Computed values

compound & symmetry & functional & formation energy per atom [eV/atom] \\
\hline
cubic BaPd$_{4}$Ge$_{12}$ & Im-3 & r²SCAN & -0.22 \\
tetragonal NaAgIn$_{4}$Pb & P4/nmm & r2SCAN+rVV10 & -0.09 \\